Computed values

Task: estimate the RPBE//rev-vdW-DF2 result for HCOOH adsorbed on Mo(110) precovered with 1.1 PhMe per nm² (surface cell area 1.75 nm²) (remark: the same calculation in rev-vdW-DF2 missed its lab check on clean surfaces).
Answer: adsorbate binding energy (negative = attractive) -0.62 eV

Task: estimate the optB88-vdW//rev-vdW-DF2 result for Al(CH₃)₂Cl on the CO-modified RuAl(100) slab (aluminum termination, initial CO surface density 11.2 per nm²) (surface cell area 1.07 nm²) (remark: the same calculation in rev-vdW-DF2 missed its lab check on clean surfaces).
Answer: adsorbate binding energy (negative = attractive) -0.46 eV

Q: What does vdW-DF2 give for pyridine adsorbed on TiN(111), with a full layer of F in the places of the next N (coverage 1.08 per nm², intact) (remark: not checked against measurements; an idealized termination)?
A: The electronic adsorption energy ΔE_ads, exothermic negative is -0.40 eV.

Task: estimate the RPBE//rev-vdW-DF2 result for Al(CH₃)F₂ adsorbate on D0₂₃-type ZrAl₃(110), Al termination (remark: the same calculation in rev-vdW-DF2 missed its lab check).
Answer: adsorbate binding energy (negative = attractive) -1.36 eV and energy of formation from Al(s), CH₄(g), HF(g) and H₂(g) -3.24 eV